First-principles data

compound, case, theory, remark, result
the gas-phase reaction Co(iPr-amd)3 + H2O → Co(OH)(iPr-amd)2 + HiPr-amd, "iPr-amd: N,N'-diisopropylacetamidinato", PBE0-D3(BJ), not checked against measurements; a ground state's spin is unsure, "molar enthalpy of reaction, Δ_rH_m, at 298 K 33.6 kJ mol⁻¹; ΔS_rxn at 298 K and 1 bar 116 J/(mol K)"
gas-phase reaction AlH2(CH3) → AlH(CH2) + H2, -, rev-vdW-DF2//PBE0-D3(BJ), not checked against measurements, 298 K enthalpy of reaction 250.8 kJ mol⁻¹
oxidative addition reaction Co(CH2CHCH2)(CO)2 + NH3 → CoH(CH2CHCH2)(NH2)(CO)2 in the gas phase, -, r2SCAN-D4//ωB97X-D3(BJ), "the same calculation in ωB97M-V missed its lab check on transition metals' reaction enthalpies; a species has a lower, rearranged form", H(products) − H(reactants) at 298 K 97.9 kJ mol⁻¹
gas-phase reaction TiF4 + H2S → TiF3(SH) + HF, -, ωB97M(2)//PBE0-D3(BJ), not checked against measurements, "molar enthalpy of reaction, Δ_rH_m, at 298 K 85.2 kJ mol⁻¹"